## hexagonal YScCO [P63mc, no. 186]
MACE-MPA-0+D3(BJ) (machine-learned potential) results
Hill shear modulus: 53.52 GPa
VRH-averaged elastic modulus E: 142.0 GPa
elastic stiffness c11: 224.3 GPa
elastic stiffness c12: 97.37 GPa
elastic stiffness c13: 95.36 GPa
elastic stiffness c33: 202.8 GPa

## orthorhombic niobium phosphide [Pnma, no. 62], on the lattice of WP
PBEsol results
N(E) within ~0.2 eV of EF: 0.326 states/eV per atom

## orthorhombic Pb3TeO4I2 [Amm2, no. 38]
HSE06 results
remark: doubtful
hole effective mass (harmonic mean over directions): 0.768 m_0

## tetragonal ordered Sr0.5Ca0.5O [P-4m2, no. 115]
r2SCAN+D4 results
average volume per atom: 19.5 Å^3/atom

## rhombohedral sodium lithium molybdenum fluoride NaLi2MoF6 [R-3, no. 148], +3% uniaxial strain along [0001]
r2SCAN results
average volume per atom: 12.0 Å^3/atom

## TiRuPt [P63/mmc]
r2SCAN results
ΔHf: -0.69 eV/atom

## triclinic KGaGeSeS3 [P1, no. 1]
HSE06 results
average volume per atom: 27.4 Å^3/atom

## TaAu2 [P63/mmc]
LDA results
N(E) within ~0.2 eV of EF: 0.645 states/eV per atom